formula  case  method  remark  N$_{contacts}$/A for Mg(film)–Al(electrode) [per nm²]  minimum d(Mg–Al) across the interface (film Mg, electrode Al) [angstrom]  average length of interfacial contacts between Mg atoms of the film and Al atoms of the electrode [angstrom]
short-circuited Al(111)/wurtzite Zn$_{0.67}$Mg$_{0.33}$O(0001)/Al(111) capacitor  8 cation planes thick, ordered alloy with zigzag chains of the rarer cation, fcc Al strained to fit the film, single domain, at the interface that the polarization points away from  r2SCAN+rVV10  not checked against measurements; an electrode reconstructed; an interface reacted  7.3  3.10  3.11